Computed values

[DD-r2SCAN] monoclinic HfO2 [P21/c], Re on Hf's site, net spin 3 μB at charge -2 and 2 μB at charge -3, in a metastable form at charge -3 (remark: one charge is never the lowest (negative U); the spin is unsure; such values missed their lab check): reorganization energy in charge state -2, from the optimized geometry of charge state -3 = 0.99 eV, S (q = -2, from the q = -3 geometry) = 33, effective phonon energy at charge -2, -2/-3 configuration coordinate = 24 meV, reorganization energy in charge state -3, from the optimized geometry of charge state -2 = 0.83 eV, S (q = -3, from the q = -2 geometry) = 29, effective phonon energy at charge -3, -2/-3 configuration coordinate = 22 meV